DFT results

Hg4CI4 (space group I4/mmm, tetragonal) was studied in r2SCAN, where its density of states within about 0.2 eV of the Fermi level equals 0.327 states/eV per atom. Within LDA, MnTiO3 (space group R3c) is found to have a calculated band gap of 1.1 eV. Sb2SSeTe (space group R3m, rhombohedral) ((0001) plane strained biaxially by -2.25%) was studied in PBE0 (remark: doubtful: the step to a band edge, which was taken from another method's bands, may not hold here), where its calculated smallest direct gap equals 0.961 eV. Within PBE, Ca2BiTaO6 (space group I4/m) is found to have a lattice constant a of 5.836 Å, a lattice constant c of 8.473 Å, a density of 6.514 g/cm³ and a mean distance to the nearest neighbour of 2.126 Å. Within PBEsol, Ge5Si (space group P3m1) (+0.75% biaxial strain in the (11-20) plane) is found to have a calculated band gap of 0.2 eV. Si3C2Ge (space group Cm) (+0.75% biaxial strain in the (001) plane) was studied in PET-MAD-S 1.6 (machine-learned potential), where its volume equals 13 Å³ per atom. CuGeO2 (space group P4/nmm, tetragonal) was studied in rev-vdW-DF2, where its volume equals 13 Å³ per atom. Within MACE-MPA-0 (machine-learned potential), YScAl2O6 (space group I-42m, tetragonal) is found to have a volume of 10 Å³ per atom.